Simulation summary

Formula, System, Method, Remark, Result
m-ZrO2, "C_O–Ge_Zr complex, charge +4, at a 3-fold site of O, C1 symmetry, atom: the defect's C, with 2 O, 1 Ge and 1 Zr as neighbours", r²SCAN, -, single-atom spring constant k_max along the stiffest direction with all other atoms clamped 71.8 eV/Å²; intermediate principal value of the onsite force-constant tensor Φii (all other atoms clamped) 61.4 eV/Å²; smallest eigenvalue of the on-site force-constant matrix with all other atoms held fixed 12.6 eV/Å²
"SiH2(NEt2)2 adsorbed on fluorinated rutile SnO2(110), with 4.7 terminal F and 4.7 bridging F per nm²", molecularly adsorbed at 0.58 per nm², r2SCAN+rVV10, "the gap nearly closes, so it's sensitive to the cell and method; at best metastable, as a reacted form is lower in r2SCAN+rVV10", net Bader charge of the adsorbate 0.96 e; vacuum level shift upon adsorption -2.73 eV; unsigned net spin moment of the adsorbate by Hirshfeld population analysis 0.96 μB